Within HSE06@PBE, trigonal Cs4Au6S5 (P31m) (+1.5% uniaxial strain parallel to [0001]) is found to have a computed band gap of 3.13 eV.
Within PBE0@PBE, orthorhombic BiOCl (Pnma) is found to have a computed band gap of 4.74 eV. In the lab, BiOCl (P4/nmm) shows a band gap of 3.3 eV.
tetragonal Ta3Si5 (P4/mmm) (under an applied pressure of 10 GPa) was studied in PW91, where its computed band gap equals 0.00 eV.
trigonal TiNb2Mo3N6 (P3m1) was studied in DFT (PBEsol), where its computed band gap equals 0.00 eV.